First-principles data

| Crystal | Symmetry | Case | Functional | Remark | Arrhenius activation energy at 300 °C of the net-transport (not tracer) diffusivity of La (along c) [eV] | Log10 of the net-transport (not tracer) diffusivity of La in cm²/s at 100 °C (along c) | Log10 of the net-transport (not tracer) diffusivity of La in cm²/s at 300 °C (along c) | Log10 of the net-transport (not tracer) diffusivity of La in cm²/s at 400 °C (along c) | Prefactor of the net-transport (not tracer) diffusivity of La (along c) [cm²/s] | Activation volume of the net-transport (not tracer) diffusivity of La (along c) [atomic volumes] |
|---|---|---|---|---|---|---|---|---|---|---|
| lanthanum silicide (LaSi₂) | I4₁/amd, No. 141 | ideal stoichiometry | r2SCAN + transition-state theory with r2SCAN vibrations | this method missed its lab check on diffusion in compounds; leaves out a mechanism that could be faster; a lower path may exist | 3.35 | -45.7 | -29.9 | -25.5 | 0.4 | 1.87 |